Calculations on H2CdF4 (C2/m) (under 2.5 GPa) with hybrid DFT (HSE06) yield a theoretical Eg^dir of 6.992 eV and a directionally averaged hole effective mass (harmonic mean) of 2.733 mₑ.